Calculated properties

ordered Mg0.6Zn0.2Cd0.2O (P2/m); GGA-PBE; mixing enthalpy with respect to R-3m Mg3Zn2O5 and R-3m Mg3Cd2O5 22.99 meV atom⁻¹